Computed values

a mean-field microkinetic model on optB88-vdW//rev-vdW-DF2 (worse than guessing on published processes) gives thermal ALD of RuSi on Ru/Si-terminated CsCl-type RuSi(110) from Ru(acac)2(CO)2, then SiCl4, then H2 (doses: 10 Pa for 2 s then 100 Pa for 10 s then 100 Pa for 10 s, with 5 s purges, acac: acetylacetonate) (remark: this model missed its lab check; the model has no sink for the precursor's carbon, so any that stays limits growth; some by-products' volatility is assumed; saturation is unsure, as dense layers rebuild the surface; self-limited growth, with solid SiO2 favoured) a net areal density of Ru atoms added per cycle at 400 °C of 0.17 atoms/nm² and a net areal density of Si atoms added per cycle at 400 °C of 0.20 atoms/nm².

a mean-field microkinetic model on rev-vdW-DF2 (worse than guessing on published processes) gives thermal ALD of Ru on Ru(0001) from Ru(PhEt)(chd), then CH3CH2I, then H2 (doses: 10 Pa for 2 s then 100 Pa for 10 s then 100 Pa for 10 s, with 5 s purges, PhEt: ethylbenzene, chd: 1,3-cyclohexadiene) (remark: this model missed its lab check; the model has no sink for the precursor's carbon, so any that stays limits growth; no growth of Ru, with solid C favoured; that may be false, as this functional puts deposition too far uphill) a net areal density of Ru atoms added per cycle at 100 °C of 0.0087 atoms/nm², a net areal density of Ru atoms added per cycle at 200 °C of 0.00 atoms/nm² and a net areal density of Ru atoms added per cycle at 300 °C of 0.084 atoms/nm².